Q: What does r2SCAN+rVV10 give for Pd2Nb5 in Fmmm, No. 69?
A: The shear modulus G is 66 GPa and the Young's modulus is 178 GPa.

Task: estimate the GGA-PBEsol result for Pd2Rh in I4/mmm, No. 139.
Answer: shear modulus G 83 GPa and Young's modulus 221 GPa

Q: What does r²SCAN give for AgSrGe2 in Pnma, No. 62?
A: The shear modulus G is 31 GPa and the Young's modulus is 80 GPa.

Task: estimate the r2SCAN+U+rVV10 result for murdochite-type MnNi6O8.
Answer: shear modulus G 98 GPa and Young's modulus 251 GPa

Task: estimate the r2SCAN+rVV10 result for La2KTe3 in P-3m1, No. 164.
Answer: shear modulus G 20 GPa and Young's modulus 51 GPa

Q: What does r²SCAN give for Rh6HoSb4 in P-6m2, No. 187?
A: The shear modulus G is 48 GPa and the Young's modulus is 131 GPa.

Task: estimate the GGA-PBEsol result for Li2Pd2H in P4/mmm.
Answer: shear modulus G 38 GPa and Young's modulus 99 GPa

Q: What does r2SCAN+rVV10 give for Ce2C3N6 in C2/m, No. 12?
A: The shear modulus G is 32 GPa and the Young's modulus is 86 GPa.

Task: estimate the r²SCAN result for Mo6Cs10N15 in R-3c, No. 167.
Answer: shear modulus G 23 GPa and Young's modulus 58 GPa

Q: What does r²SCAN give for AlCo2Fe2 in I4/mmm, No. 139?
A: The shear modulus G is 115 GPa and the Young's modulus is 287 GPa.

Q: What does r²SCAN give for Li2Ga2TeSe3 in C2?
A: The shear modulus G is 18 GPa and the Young's modulus is 47 GPa.

Task: estimate the r2SCAN+rVV10 result for spinel Cu2GeO4 in I41/amd.
Answer: shear modulus G 59 GPa and Young's modulus 153 GPa

Task: estimate the r²SCAN result for MoAs2 in C2/m.
Answer: shear modulus G 95 GPa and Young's modulus 236 GPa

Q: What does r²SCAN give for chalcopyrite AgGaS2 in I-42d?
A: The shear modulus G is 20 GPa and the Young's modulus is 55 GPa.
In experiments on it, the shear modulus is 19 GPa and the Young's modulus is 52 GPa.

Task: estimate the r2SCAN+rVV10 result for Sc2Sb in P4/nmm, No. 129.
Answer: shear modulus G 48 GPa and Young's modulus 120 GPa

Q: What does r2SCAN+rVV10 give for GaCoLa4 in C2/c, No. 15?
A: The shear modulus G is 16 GPa and the Young's modulus is 39 GPa.